First-principles data

formula & symmetry & case & functional & density of states within about 0.4 eV of the Fermi level [states/eV per atom] \\
\hline
Sn2Si9C & P3m1 & neutral Sn vacancy (next to 4 Si), 36-site supercell & DFT-HSE06 & 0.121 \\
Pd4Si & Fdd2 & Sn incorporated on the Si sublattice, on 1 of 6 sublattice sites & DFT-PBEsol & 0.498 \\